{"formula": "Cu6Zn3As4S12", "sg": "R3", "case": "(10-11) surface, ending in S over Cu and Zn", "xc": "r²SCAN", "work function Φ [eV]": 5.84}